Simulation summary

According to DFT (PBEsol), a (010)-oriented surface of Ta2CSe (space group Imm2) (4.8 Å thick film) has a vacuum work function of 4.57 eV.